Simulation summary

GGA-PBEsol run on orthorhombic ordered InSe₀.₁₂₅S₀.₅Te₀.₃₇₅ [Cmm2, #35], [001] axis strained uniaxially by +1.5% finished: lattice constant a = 6.749 Å, lattice constant b = 11.39 Å, lattice constant c = 11.38 Å, density = 5.728 g/cm³, mean distance to the nearest neighbour = 2.769 Å, shortest distance from In to its first shell of neighbours = 2.499 Å
SevenNet-0 (machine-learned potential) run on cubic Ba₄Sb₃ [I4̄3d, #220] finished: energy of formation = -1.13 eV per atom
GGA-PBE run on chalcopyrite cadmium silicon arsenide [I4̄2d, #122] finished: mean electron mass = 0.04 electron masses
PBE+D3(BJ) run on monoclinic ZrHf₂S₆ [C2/m, #12], under biaxial strain of -4.5% in the (001) plane finished: volume = 20.4 Å³ per atom
GGA-PBEsol run on rhombohedral silver tantalate [R3c, #161] finished: calculated band gap = 1.73 eV
GGA-PBE run on Cs2IBr [P4/mmm] finished: lowest optical phonon at the zone centre (negative if imaginary) = 29.48 cm⁻¹, mean electronic relative permittivity = 3.086, long-wavelength refractive index (mean over directions) = 1.757, birefringence (extraordinary less ordinary index) = -0.006
optB88-vdW run on orthorhombic ordered Sn₀.₅Ge₀.₅Te [Pmn2₁, #31], under biaxial strain of -2.25% in the (010) plane finished: calculated band gap = 0.00 eV
PET-OMat-S (machine-learned potential) run on antifluorite Na2S [Fm-3m], +1.6% biaxial strain in the (001) plane, other dimensions held finished: lowest optical phonon at the zone centre (negative if imaginary) = 168.1 cm⁻¹